full-Heusler MnNi₂Ge, -1.5% uniaxial strain along [001] by optB88-vdW -> net spin moment 0.9 Bohr magnetons per atom
HfCo₆Ge₃Si₃ (P-6m2, #187) by GGA-PBEsol -> heat of formation -0.6 eV per atom